DFT results

As measured, unstrained NiZn (tetragonal, P4/mmm) has a = 2.751, c = 3.211 Å. According to GGA-PBE, beta1-NiZn (+3% isotropic strain within the (001) plane) has a unit-cell edge length a of 2.792 Å, a c-axis lattice parameter of 3.135 Å, a ρ_calc of 8.428 g/cc, a ⟨dNN⟩ of 2.521 Å, a shortest center-to-vertex distance in the Ni coordination polyhedron of 2.521 Å and a maximum distance from Ni to its first-shell neighbors of 2.792 Å. At the PBE+U level, Mg2FeNbO6 [No. 11] shows a unit-cell edge length a of 5.207 Å, a lattice parameter b of 7.625 Å, a c-axis lattice parameter of 5.397 Å and a lattice angle β of the conventional cell of 90.30 degrees. Measurements on unstrained HfS2 (hexagonal, P-3m1) find a density of 6.03 g/cm³ (theoretical density). At the GGA-PBE level, HfS2 [Fd-3m] (+1% biaxial strain in the (111) plane) shows a unit-cell edge length a of 10.43 Å, a ρ_calc of 5.675 g/cc, a ⟨dNN⟩ of 2.558 Å, a shortest center-to-vertex distance in the S coordination polyhedron of 2.556 Å, a maximum distance from S to its first-shell neighbors of 2.565 Å and a (111) out-of-plane strain of -0.395 %. According to GGA-PBE, Ga2B3N3As2 [No. 8] (under 2 GPa) has a unit-cell edge length a of 9.994 Å, a lattice parameter b of 3.206 Å, a c-axis lattice parameter of 7.720 Å, a ρ_calc of 5.425 g/cc, a ⟨dNN⟩ of 1.744 Å and a shortest center-to-vertex distance in the B coordination polyhedron of 1.510 Å. At the GGA-PBE level, PbCd2SSe2 [No. 164] shows a unit-cell edge length a of 4.105 Å, a c-axis lattice parameter of 10.10 Å, a ρ_calc of 7.005 g/cc, a ⟨dNN⟩ of 2.870 Å, a shortest center-to-vertex distance in the S coordination polyhedron of 2.814 Å and a maximum distance from S to its first-shell neighbors of 2.814 Å. At the r2SCAN+rVV10 level, ordered WS0.5Se0.5Te [No. 156] (under 1 GPa) shows a unit-cell edge length a of 3.373 Å, a c-axis lattice parameter of 13.27 Å, a ρ_calc of 9.322 g/cc, a ⟨dNN⟩ of 2.562 Å, a shortest center-to-vertex distance in the W coordination polyhedron of 2.436 Å and a maximum distance from W to its first-shell neighbors of 2.714 Å. According to GGA-PBEsol, Ti3NiSi4 [No. 6] has a unit-cell edge length a of 4.940 Å, a lattice parameter b of 3.869 Å, a c-axis lattice parameter of 5.907 Å, a ρ_calc of 4.751 g/cc, a ⟨dNN⟩ of 2.427 Å and a lattice angle β of the conventional cell of 103.1 degrees. When AlAsO4 (alarsite, P3121) is measured, the density is 3.32 g/cm³. According to GGA-PBE, AlAsO4 [No. 82] has a unit-cell edge length a of 5.173 Å, a c-axis lattice parameter of 7.622 Å and a ρ_calc of 2.701 g/cc. In the lab, Ta2O5 (orthorhombic) shows a density of 8.27 g/cm³. At the GGA-PBEsol level, Ta2O5 [No. 139] shows a unit-cell edge length a of 5.251 Å, a c-axis lattice parameter of 9.587 Å, a ρ_calc of 5.551 g/cc and a ⟨dNN⟩ of 1.909 Å. In experiments on SrSnO3 (orthorhombic, Pnma) at ambient pressure, the density is 6.56 g/cm³ (powder, X-ray density). At the r²SCAN level, tetragonal SrSnO3 [I4/mcm] (at 2.5 GPa) shows a unit-cell edge length a of 5.654 Å, a c-axis lattice parameter of 8.208 Å, a ρ_calc of 6.438 g/cc and a ⟨dNN⟩ of 2.154 Å. At the GGA-PBEsol level, MgZn3O4 [P3m1] (+2% biaxial strain in the (0001) plane) shows a unit-cell edge length a of 3.316 Å, a c-axis lattice parameter of 10.13 Å, a ρ_calc of 4.895 g/cc, a ⟨dNN⟩ of 1.988 Å, a shortest center-to-vertex distance in the Mg coordination polyhedron of 1.980 Å and a maximum distance from Mg to its first-shell neighbors of 1.995 Å. At the r²SCAN level, ScGaO3 [No. 8] (-0.8% isotropic strain within the (010) plane) shows a unit-cell edge length a of 11.74 Å, a lattice parameter b of 3.107 Å, a c-axis lattice parameter of 6.357 Å, a ρ_calc of 4.865 g/cc, a ⟨dNN⟩ of 1.935 Å and a shortest center-to-vertex distance in the Ga coordination polyhedron of 1.855 Å.